Simulation summary

At the the Boltzmann equation for a metal (r2SCAN, scaled by Ziman's formula, with PBEsol's spin-orbit correction) level, Ba2IrGe [R3m] shows an electrical resistivity due to phonon scattering at 77 K in the Ziman approximation, using r2SCAN with any correction for spin-orbit interaction of 19.33 μΩ cm.